Calculated properties

Calculations on the reaction CH2COH* → CHCOH* + H* on Rh(111) with rev-vdW-DF2 (remark: this method missed its lab check) yield an activation barrier relative to the adsorbed reactant of 0.25 eV.
Calculations on the elementary step SiH3N(C(CH3)(NCH3))(CH3)* → SiH3* + Me-amd* on the silicon-terminated (111) surface of CoSi2 (Me-amd: N,N'-dimethylacetamidinate) with RPBE//rev-vdW-DF2 (remark: the reactant is unbound in this method, so this means little) yield an activation barrier relative to the adsorbed reactant of 0.99 eV.
Calculations on the reaction Ti(CH3CH(CH3)O)2(NH2)* → Ti(CH3CH(CH3)O)(NH2)* + CH3CH(CH3)O* on N/Ti-terminated TiN(100) with r2SCAN+rVV10//rev-vdW-DF2 (remark: the same calculation in rev-vdW-DF2 missed its lab check) yield an activation barrier relative to the adsorbed reactant of 1.46 eV.
Calculations on the reaction CCHCCHC* → CCHC* + CHC* on Ru(0001) with r2SCAN+rVV10//rev-vdW-DF2 (remark: the same calculation in rev-vdW-DF2 missed its lab check) yield an activation barrier relative to the adsorbed reactant of 1.19 eV.
Calculations on the decomposition of surface-bound CH3C(CH3)OH to surface-bound CH3C(CH2)OH and hydrogen adatom on Ni(111) with optB88-vdW//rev-vdW-DF2 (remark: the same calculation in rev-vdW-DF2 missed its lab check) yield an activation barrier relative to the adsorbed reactant of 0.68 eV.
With RPBE//rev-vdW-DF2, we obtain for SiClN(CH3)2* dissociation to N(CH3)2* + SiCl* on Si-terminated TiSi2 (C54) (111) an activation barrier relative to the adsorbed reactant of 0.58 eV.
With optB88-vdW//rev-vdW-DF2, we obtain for the decomposition of surface-bound HCOO to surface-bound HCO and oxygen adatom on Ir(211) (remark: the same calculation in rev-vdW-DF2 missed its lab check) an activation barrier relative to the adsorbed reactant of 1.37 eV.
Calculations on the reaction cyclo[CH(SiH3)CHCHCHCH]* → (Cp)* + SiH3* on Si-terminated tetragonal MoSi2(112) with RPBE//rev-vdW-DF2 (remark: a much lower path may exist) yield an activation barrier relative to the adsorbed reactant of 1.35 eV and an E_TS − E(gas-phase reactant) of 0.74 eV.
With RPBE//rev-vdW-DF2, we obtain for the reaction Mo(cyclo[C(CH2)CHCHCHCHCH])(PhMe)* → Mo(PhMe)* + cyclo[C(CH2)CHCHCHCHCH]* on Mo(110) (remark: the saddle has no imaginary mode on a rigid slab; the barrier may be far too high, as the path may not begin at the reactant's lowest pose) an activation barrier relative to the adsorbed reactant of 1.11 eV.
With rev-vdW-DF2, we obtain for the reaction CHNH* → CNH* + H* on Si/Ti-terminated Ti5Si3(0001) (remark: this method missed its lab check; the program warned about an electronic state; the barrier may be too low, as DFT didn't follow the whole path) an activation barrier relative to the adsorbed reactant of 1.10 eV.
Calculations on the reaction Al(N(CH3)2)3Cl* → Al(N(CH3)2)2Cl* + N(CH3)2* on Al-terminated θ-CuAl2(001) with rev-vdW-DF2 (remark: this method missed its lab check) yield an activation barrier relative to the adsorbed reactant of 0.55 eV.
With r2SCAN+rVV10//rev-vdW-DF2, we obtain for SiHI(ads) → SiI(ads) + H(ads) on Si-terminated RhSi(011) (MnP type, axes b < a < c) (remark: the same calculation in rev-vdW-DF2 missed its lab check) an activation barrier relative to the adsorbed reactant of 0.41 eV.
With RPBE//rev-vdW-DF2, we obtain for the reaction MoH(NH2)Cp2* → MoHCp2* + NH2* on Mo/N-terminated β-Mo2N(001) an activation barrier relative to the adsorbed reactant of 0.67 eV.
Calculations on CH2NCHC(ads) → CHNCHC(ads) + H(ads) on CoSi(100) with mixed Co/Si termination with RPBE//rev-vdW-DF2 yield an activation barrier relative to the adsorbed reactant of 0.66 eV.
Calculations on the reaction CH2OH* → HCHO* + H* on Si-terminated PtSi(011) (axes b < a < c) with r2SCAN+rVV10//rev-vdW-DF2 (remark: the same calculation in rev-vdW-DF2 missed its lab check) yield an activation barrier relative to the adsorbed reactant of 0.86 eV.
Calculations on Cl atom transfer from adsorbed SiH3Cl to the Si-terminated Mo5Si3(110) surface, leaving SiH3* with RPBE//rev-vdW-DF2 (remark: a lower path, on which other bonds change too, may exist; it probably has a faster way to split) yield an activation barrier relative to the adsorbed reactant of 1.21 eV and an E_TS − E(gas-phase reactant) of 0.66 eV.
Calculations on decomposition of adsorbed Al(CH3)Cl to adsorbed AlCl and adsorbed CH3 on the W(110) surface with optB88-vdW//rev-vdW-DF2 (remark: the same calculation in rev-vdW-DF2 missed its lab check; a bond is so stretched that an adsorbate may be little more than its pieces; the barrier may be far too high, as the path may not begin at the reactant's lowest pose) yield an activation barrier relative to the adsorbed reactant of 0.56 eV.
Calculations on the reaction cyclo[C(CCH)CCHCHCH]* → cyclo[C(CC)CCHCHCH]* + H* on Al/Ir-terminated IrAl(110) with r2SCAN+rVV10//rev-vdW-DF2 (remark: the same calculation in rev-vdW-DF2 missed its lab check) yield an activation barrier relative to the adsorbed reactant of 1.37 eV.
With rev-vdW-DF2, we obtain for the reaction Hf(HI)N* → HfN* + HI* on Hf/N-terminated HfN(100) (remark: this method missed its lab check; the program warned about an electronic state; freeing the products takes more than this barrier; the saddle is mainly another motion than the bond's breaking; a reactant or product has no intact minimum) an activation barrier relative to the adsorbed reactant of 0.23 eV.
With RPBE//rev-vdW-DF2, we obtain for the reaction Ta(N(CH3)2)3(NH3)* → Ta(HN(CH3)2)(N(CH3)2)2(NH2)* on N-terminated ε-TaN(10-11) an activation barrier relative to the adsorbed reactant of 0.85 eV.
Calculations on the reaction AlH(N(CH3)2)2* → AlH(N(CH3)2)* + N(CH3)2* on Al/Co-terminated CoAl(110) with optB88-vdW//rev-vdW-DF2 (remark: the same calculation in rev-vdW-DF2 missed its lab check) yield an activation barrier relative to the adsorbed reactant of 0.74 eV and an E_TS − E(gas-phase reactant) of -2.54 eV.
With r2SCAN+rVV10//rev-vdW-DF2, we obtain for F atom transfer from adsorbed SiCl2F2 to the Si-terminated NiSi2(111) surface, leaving SiCl2F* (remark: the same calculation in rev-vdW-DF2 missed its lab check; DFT didn't follow the whole path) an activation barrier relative to the adsorbed reactant of 1.07 eV and an E_TS − E(gas-phase reactant) of 0.72 eV.
Calculations on the reaction CH2C(CH2)N* → CH2C(CH)N* + H* on Si-terminated TaSi2(10-12) with optB88-vdW//rev-vdW-DF2 (remark: the same calculation in rev-vdW-DF2 missed its lab check; the surface itself rearranges) yield an activation barrier relative to the adsorbed reactant of 0.93 eV.
With rev-vdW-DF2, we obtain for the reaction SiF3CH3* → SiF2CH3* + F* on Si-terminated tetragonal WSi2(112) (remark: this method missed its lab check) an activation barrier relative to the adsorbed reactant of 0.97 eV and an E_TS − E(gas-phase reactant) of 0.67 eV.